Calculated properties

| Crystal | Symmetry | Case | Theory | Remark | Result |
|---|---|---|---|---|---|
| monoclinic ZrO2 | P21/c, No. 14 | C–Cl defect pair (CO–ClO), charge -2, spin 1/2, on the O site with 4 Zr at a mean 2.21 Å and the O site with 3 Zr at a mean 2.09 Å, about C1 symmetry, nucleus: Zr with 7 O at 2.06 to 2.29 Å, 5.55 Å from the atom with the most spin | HSE06 | not checked against measurements | e²qQ/h (⁹¹Zr) -25.3 MHz; asymmetry of the EFG tensor 0.36 |
| HfZrO4 | Pc, No. 7 | Cr-for-Hf substitution (CrHf), polar orthorhombic phase, Hf and Zr in alternate (001) planes, charge -1, spin 3/2, about C1 symmetry, nucleus: Zr with 7 O at 2.04 to 2.27 Å, 3.36 Å from the atom with the most spin | PBEsol on HSE06 geometries | not checked against measurements | e²qQ/h (⁹¹Zr) -22.3 MHz |